Calculated properties

formula & symmetry & case & functional & remark & largest spin moment on one atom [μB] \\
\hline
Sr3V2O8 & R-3m & Rh substituting for Sr (10-fold site), 1 in 6 & hybrid DFT (HSE06) & doubtful: differences from other cells or methods may come from unequal k-meshes, smearings or other settings & 2.287 \\